Simulation summary

We ran HSE12s on orthorhombic ZrTi2MoZn2 [Cmmm] (-3% [001] uniaxial strain) and found that its calculated bandgap is 0.00 eV.

When trigonal ordered SnS0.5Se1.5 [P3m1] (fixed W2SSe3 cell) is calculated with HSE06+D3(BJ), the calculated bandgap is 0.00 eV.

We ran ωB97X on trigonal TiSnPtS6 [P3m1] and found that its calculated bandgap is 5.24 eV.

We ran PBEsol+DMFT on Zr3Ti3GaBi2 [P-62m] and found that its calculated bandgap is 0.00 eV.

When orthorhombic NbPt2 [Immm] is calculated with PBEsol+DMFT, the calculated bandgap is 0.00 eV.

When orthorhombic Mo2Ni3Au3 [Pmmn] (fixed Mo2Pd3Au3 cell) is calculated with r2SCAN, the calculated bandgap is 0.00 eV.

When rhombohedral Ba2SrCu3As3 [R32] (ordered R32 structure with 67% unlike-atom pairs) is calculated with HSE12s (remark: doubtful), the calculated bandgap is 0.44 eV.

When tetragonal CaFeSb2 [P4/nmm] (3 GPa) is calculated with PBEsol, the calculated bandgap is 0.00 eV.

We ran HSE06+D3(BJ) on triclinic C6H14N2Te10 [P-1] (-2.4% [100] uniaxial strain) and found that its calculated bandgap is 1.17 eV.

We ran GW (G0W0@HSE06) on monoclinic ordered RbPt2Se0.5S2.5 [Cm] and found that its calculated bandgap is 2.47 eV.

We ran BLYP on cubic Cs2RbScF6 [Fm-3m] and found that its calculated bandgap is 6.56 eV.

We ran DD-RSH-CAM on orthorhombic gold(I) iodide [Cmcm] and found that its calculated bandgap is 3.87 eV.

When C8H10INO [P-1] is calculated with r²SCAN+D3(BJ)-ATM, the calculated bandgap is 2.27 eV.

When In4Al3N7 [R3m] (on the lattice of Sc4Al3N7) is calculated with CAM-B3LYP+SOC, the calculated bandgap is 6.11 eV.

When SrSbS4 [P-1] (+3% biaxial strain in the (001) plane) is calculated with r²SCANh, the calculated bandgap is 1.87 eV.

When orthorhombic ZrGeSeTe3 [Cmc21] is calculated with LDA, the calculated bandgap is 0.36 eV.